Simulation summary

- indium zinc oxide (amorphous, 2 In per 1 Zn), O atom (bonded to 3 In; 2.44 Å from the defect) at an O vacancy holding one H (charge -1; as H on metal; the missing O was bonded to 2 In and 2 Zn; nearest metals Zn at 1.8 Å, In at 1.8 Å, Zn at 2.3 Å, In at 2.3 Å and Zn at 3.3 Å): LAK on r2SCAN geometries (remark: such values missed their lab check; a learned potential made the glass; the structure isn't a minimum in HSE06; it may ionize in a larger cell; metals trap two of the electrons, and in HSE06 such forms are almost never as stable as charge +1) NQCC C_Q for ¹⁷O 3.74 MHz
- a-In–Ga–Zn–O with cation ratio In:Ga:Zn = 2:3:1, O atom (bonded to 1 In and 2 Ga; to 2 Ga without the defect; 2.55 Å from the defect) at interstitial H (charge -1; as H on metal; nearest metals Ga at 1.7 Å, Zn at 1.7 Å, Ga at 2.5 Å, In at 3.5 Å and In at 3.6 Å): HSE06 on r2SCAN geometries (remark: such values missed their lab check; a learned potential made the glass; usually not the lowest form at this charge; includes a lasting rearrangement of the glass) NQCC C_Q for ¹⁷O 6.50 MHz
- a-In–Ga–Zn–O with cation ratio In:Ga:Zn = 3:2:1, O atom (bonded to 1 In, 1 Ga and 1 Zn; 3.78 Å from the defect) at an O vacancy (charge 0; the missing O was bonded to 1 In, 1 Ga and 1 Zn; nearest metals Zn at 2.1 Å, In at 2.3 Å, Ga at 2.5 Å, Ga at 2.6 Å and Zn at 3.2 Å): DFT-r2SCAN (remark: such values missed their lab check; a learned potential made the glass) NQCC C_Q for ¹⁷O 5.06 MHz, asymmetry ηQ of the quadrupole coupling tensor 0.59
- a-Ga2O3, O atom (bonded to 3 Ga; 3.80 Å from the defect) at an O vacancy holding two H (charge 0; as two H on metals; the missing O was bonded to 3 Ga; nearest metals Ga at 1.6 Å, Ga at 2.0 Å, Ga at 2.1 Å, Ga at 3.0 Å and Ga at 3.6 Å): DFT-r2SCAN (remark: such values missed their lab check; a learned potential made the glass) NQCC C_Q for ¹⁷O 5.34 MHz, asymmetry ηQ of the quadrupole coupling tensor 0.74